Computed values

We ran PBEsol on HSE06 geometries on an O vacancy (charge -2; 4.2 Å into the amorphous ZrO2 from the interface; nearest its centre are Zr at 2.0 Å, Zr at 2.1 Å and O at 2.2 Å) in a stack of amorphous ZrO$_2$/amorphous Al$_2$O$_3$ heterostructure (remark: atoms' shifts narrowly missed their lab check; one small model of the interface) and found that its initial-state Zr 3d binding-energy shift caused by the defect (one atom 3.3 Å from the defect's centre) is -0.75 eV, its initial-state O 1s binding-energy shift caused by the defect (one atom 3.3 Å from the defect's centre) is -0.12 eV, its initial-state O 1s binding-energy shift caused by the defect (one atom 3.6 Å from the defect's centre, the lower in value of 2 sorts there) is -0.28 eV, its initial-state O 1s binding-energy shift caused by the defect (one atom 3.6 Å from the defect's centre, the higher in value of 2 sorts there) is -0.16 eV and its initial-state O 1s binding-energy shift caused by the defect (one atom 3.7 Å from the defect's centre) is -0.27 eV.
We ran PBEsol on HSE06 geometries on interstitial H (charge +1; 0.9 Å into the amorphous ZrO2 from the interface; nearest its centre are H at 0.0 Å, O at 1.0 Å and O at 2.5 Å) in a stack of amorphous ZrO$_2$/amorphous SiO$_2$ heterostructure (remark: atoms' shifts narrowly missed their lab check; one small model of the interface; includes a wider rearrangement of the stack) and found that its initial-state Zr 3d binding-energy shift caused by the defect (one atom 3.7 Å from the defect's centre) is 0.16 eV.